[DFT-r2SCAN] LaNi2Al4Si (Immm): resistivity at 300 K = 18 μΩ cm
[DFT-r2SCAN] Ru5B7 (P-6m2): resistivity at 300 K = 6 μΩ cm
[DFT-r2SCAN] NaLiAu (Imma): resistivity at 300 K = 8 μΩ cm
[DFT-r2SCAN] NiPdBe2 (P4/mmm): resistivity at 300 K = 7 μΩ cm
[DFT-r2SCAN] LaIrGe2 (Cmcm): resistivity at 300 K = 33 μΩ cm
[DFT-r2SCAN] CaGa2 (Imma): resistivity at 300 K = 33 μΩ cm
[DFT-r2SCAN] Be2Zn2P3 (R-3m): resistivity at 300 K = 29 μΩ cm
[DFT-r2SCAN] Mg3Au2Bi (P4/mmm): resistivity at 300 K = 13 μΩ cm
[DFT-r2SCAN] Tl2Sb (P-62m): resistivity at 300 K = 155 μΩ cm
[DFT-r2SCAN] Sc2HfZrSb2 (P-4m2): resistivity at 300 K = 51 μΩ cm
[DFT-r2SCAN] LiAl2B4 (Immm): resistivity at 300 K = 4 μΩ cm
[DFT-PBEsol] MgPd2In (Fm-3m): resistivity at 300 K = 6 μΩ cm
[DFT-r2SCAN] ThAsS (P4/nmm): resistivity at 300 K = 35 μΩ cm
[DFT-PBEsol] Pt3CdIn2 (P6/mmm): resistivity at 300 K = 10 μΩ cm
[DFT-r2SCAN] SrCo2Al9 (P6/mmm): resistivity at 300 K = 12 μΩ cm
[DFT-PBEsol] CaZn (Cmcm): resistivity at 300 K = 19 μΩ cm